Task: estimate the DFT (PBEsol) result for Ag substituting for Mg in MgZn2O3 (P31m) (1 in 6).
Answer: lattice parameter a 5.644 Å, lattice constant c 5.234 Å, mean distance between the dopant and its 4 nearest neighbours 2.201 Å and change in cell volume per atom 1.502 %

Q: What does DFT (PBEsol) give for NaAgO (I4/mmm)?
A: The lattice parameter a is 9.360 Å, the lattice constant c is 4.638 Å, the density is 4.801 g/cm^3, the mean distance to the closest neighbouring atom is 2.141 Å and the minimum nearest-neighbour distance is 2.044 Å.
As measured, it has a = 9.52, c = 4.617 Å.

Q: What does DFT (PBEsol) give for PtZnGa2Al2 (R3m)?
A: The lattice parameter a is 4.180 Å and the lattice constant c is 20.56 Å.

Q: What does DFT (PBEsol) give for ScInGa2O6 (P-3m1)?
A: The lattice parameter a is 3.311 Å, the lattice constant c is 11.88 Å, the density is 5.816 g/cm^3, the mean distance to the closest neighbouring atom is 1.980 Å and the minimum nearest-neighbour distance is 1.912 Å.